Simulation summary

- 2H-WS2 (P63/mmc), Ge substituting for S, 1 in 16: HSE06+D3(BJ) calculated widest gap near the Fermi level 0.464 eV, calculated gap between filled and empty levels 0.066 eV; vs lab value: undoped WS2 (P63/mmc): band gap = 1.3 eV (approximate)
- hexagonal Sn₃Co₂RuSc₃ (P6̄2m): PBEsol+DMFT largest lasting moment of a d shell in the paramagnet 0.380 μB, largest instantaneous moment of a d shell 1.458 μB
- D019 Co₃Mo (P6₃/mmc), point defect Cu(Mo), 25% Cu substitution: optB86b-vdW density of states within about 0.4 eV of the Fermi level 1.155 states/eV per atom, spin polarisation near the Fermi level -26.71 %, net spin moment of the cell 8.379 μB, largest spin moment on one atom 1.078 μB
- monoclinic BiSb₂As₅Te₆ (Pm): revTPSS (remark: doubtful: it includes the strain energy of another functional's geometry) formation energy -0.01 eV per atom
- Ca2Pd3Sb (P63/mmc), (10-10) surface, 4.8 Å film: r2SCAN surface energy 1.06 J/m²
- tetragonal TiSiC₂ (P4̄m2), (100)-oriented surface, 11.1 Å thick film: HSE06 calculated band gap 1.11 eV
- monoclinic AgAs₂ (P2₁/c), (001)-oriented surface, 3.9 Å thick film: PBEsol calculated band gap 0.00 eV
- Ni6AuIn3Sn2 (Pmm2), Si substituting for Sn (site 1 of 2), 1 in 4: PET-MAD-S 1.6 (machine-learned potential) substitution energy 0.01 eV
- B8 aluminium arsenide: HSE06 calculated band gap 0.00 eV; vs lab value: AlAs (zincblende, F-43m): band gap = 2.13 eV (300 K, indirect)
- tetragonal PtRuO₄ (I4₁md), point defect V(Ru)×, 24-atom host supercell, chemical potentials taken from the elemental phases: r2SCAN+D3(BJ) formation energy 5.27 eV
- tetragonal Pt₂Co (I4₁/amd), (110)-oriented surface, 4.0 Å thick film: MEAM (force field) surface energy 2.29 J/m²
- trigonal AlGa₃Cu₄O₈ (P3̄m1): r2SCAN lattice constant a 2.935 Å, lattice constant c 22.81 Å
- Hf2N2Se (P63/mmc), (11-20) surface, 7.2 Å film: HISS ionization energy 6.93 eV
- MgLa2TiO6 (P21/c), C substituting for O (site 3 of 3), 1 in 24: r2SCAN net spin moment of the cell 2 μB, largest spin moment on one atom 1.088 μB
- trigonal arsenic(III) selenide (As₂Se₃) (P3̄m1), ultrathin sheet, layer count 3: rVV10 ionization energy 5.45 eV
- tetragonal InPd₂Hf (P4/mmm), point defect Pb(In), +1.6% biaxial strain in the (001) plane (indexed on the ordered cell), 1 in 8: PET-MAD-S 1.6 (machine-learned potential) substitution energy 0.63 eV